Calculated properties

Q: What does r2SCAN meta-GGA give for a neutral Fe vacancy (12-fold site) in Fe7GaN2 (space group Fm-3m) (40-atom cell)?
A: The avg. 1NN radial relaxation around the defect (+ outward, − inward) is 0.079 Å and the largest displacement magnitude among host-lattice atoms is 0.079 Å.

Q: What does DFT (PBEsol) give for orthorhombic Mn₇As₃P (space group Amm2, no. 38)?
A: The net spin moment is 1.35 μB/atom.

Q: What does r2SCAN meta-GGA give for a neutral molybdenum vacancy (V(Mo)) in tetragonal MoBa₂O₄ (space group I4/mmm, no. 139) (supercell of 35 atoms)?
A: The DOS near EF (about ±0.4 eV) is 0.303 states/eV per atom.

Task: estimate the HSE06 hybrid DFT result for the neutral titanium self-interstitial (Tiᵢ) in monoclinic ZnTi₂O (space group P2₁/m, no. 11) (32-atom supercell, referenced to the pure elements) (remark: doubtful: it includes the strain energy of another functional's geometry).
Answer: defect formation energy 1.88 eV

Q: What does HSE06 hybrid DFT give for Ca2Ru3CoGe4 (space group P-4m2)?
A: The DOS near EF (about ±0.4 eV) is 0.394 states/eV per atom.

Q: What does r2SCAN meta-GGA give for a neutral titanium vacancy (V(Ti)) in tetragonal zinc titanium nitride (ZnTiN₂) (space group I4̄2d, no. 122) (40-atom supercell, referenced to the pure elements)?
A: The defect formation energy is 11.48 eV.

Task: estimate the r2SCAN+D3(BJ)-ATM result for substitutional bismuth on the tellurium site (Bi(Te)) (site 3 of 6) in trigonal Cd₂MgTe₃ (space group P3m1, no. 156) (sublattice concentration 1/18) (remark: doubtful: the moment doesn't fit the electron count, so bands are partly filled on this k-mesh).
Answer: total spin magnetic moment of the cell 0.555 μ_B and largest on-site spin moment 0.142 μ_B

Q: What does r2SCAN meta-GGA give for substitutional zinc on the iron site (Zn(Fe)) (site 3 of 3) in orthorhombic Fe₃MnB₄ (space group Pmm2, no. 25) (sublattice concentration 1/12)?
A: The DOS near EF (about ±0.4 eV) is 0.414 states/eV per atom, the spin polarization around the Fermi energy is -33.11 %, the total spin magnetic moment of the cell is 30.55 μ_B and the largest on-site spin moment is 2.432 μ_B.

Q: What does OFR2 give for the (0 0 1) monoclinic Pt₅Rh₂ surface (space group C2/m, no. 12) (18.2 Å thick layer)?
A: The DOS near EF (about ±0.2 eV) is 1.879 states/eV per atom.

Task: estimate the HSE06 hybrid DFT result for the (112̄0) face of hexagonal aluminium diboride (AlB₂) (space group P6/mmm, no. 191) (6.0 Å thick layer) (remark: doubtful).
Answer: E_vac − EF 4.92 eV

Task: estimate the r2SCAN meta-GGA result for Hf2IrPd (space group C2/m).
Answer: lattice parameter a 13.47 Å, b-axis lattice constant 3.244 Å, unit-cell parameter c 8.810 Å, theoretical density 14.92 g/cc, average distance from each atom to its closest neighbor 2.717 Å and lattice parameter β (conventional cell) 130.7 °

Q: What does DFT (PBEsol) give for the (0 1 0) orthorhombic AlNb₅ surface (space group Cmmm, no. 65) (20.4 Å thick layer)?
A: The calculated band gap is 0.00 eV.

Q: What does DFT (PBEsol) give for the (112̄0) rhombohedral TiMgN₂ surface (space group R3̄m, no. 166) (13.5 Å thick layer)?
A: The calculated band gap is 0.58 eV.

Task: estimate the r2SCAN meta-GGA result for substitutional gold on the zinc site (Au(Zn)) in trigonal ZnHg₂MgTe₄ (space group P3m1, no. 156) (sublattice concentration 1/4).
Answer: calculated largest energy gap near the Fermi level 0.389 eV and calculated highest occupied to lowest unoccupied eigenvalue gap 0.000 eV

Task: estimate the HSE12s result for monoclinic GaAgV₂ (space group P2₁/m, no. 11).
Answer: DOS near EF (about ±0.4 eV) 0.412 states/eV per atom

Task: estimate the r2SCAN meta-GGA result for tetragonal VNbY₂O₈ (space group I4̄m2, no. 119).
Answer: YVO₄–YNbO₄ mixing energy (I41/amd endmembers as reference) 0.740 meV per atom